Calculated properties

Compound & Space group & Functional & Result \\
\hline
Zr5Au3 & P63/mcm & DFT-r2SCAN & ΔEf -0.5 eV/atom \\
MoAgTlCl6 & P2_1 & r2SCAN+U+rVV10 & Mo–Cl nearest-neighbor distance 2.41 Å; Ag–Cl nearest-neighbor distance 2.50 Å; Tl–Cl nearest-neighbor distance 3.02 Å \\
CoNiGeO4 & P4_122 & r2SCAN+U & ΔE to next VB (same spin) 0.13 eV \\
RbLuNiS3 & P21/m & r2SCAN+rVV10 & average nickel spin moment with its induced spin polarisation included 1.6 μB \\
VRh2Na3S6 & C2/m & DFT-r2SCAN & magnetic moment 0.2 μ_B/atom \\
Sc13Ni6In & R-3m & DFT-r2SCAN & abs. cross section per particle volume (small sphere in water, 400–700 nm) 17 μm²/μm³; abs. cross section per particle volume (small sphere in water, 700–1350 nm) 5.0 μm²/μm³ \\
C8H16Ag2N8Pt & P-1 & DFT-HSE06 & calculated Eg^dir 3.54 eV; calculated band-gap energy (incl. SOC) 3.38 eV; calculated minimum direct band gap with spin-orbit coupling 3.42 eV \\
AuNaTe & P6_3/mmc & r2SCAN+rVV10 & number of electrons in occupied 5d states per Au atom 9.7; occupied Au 5d band center relative to the Fermi level -4.59 eV; number of electrons in occupied 5s states per Te atom 1.8; occupied Te 5s band center relative to the Fermi level -12.12 eV; number of electrons in occupied 5p states per Te atom 4.8; occupied Te 5p band center relative to the Fermi level -3.43 eV \\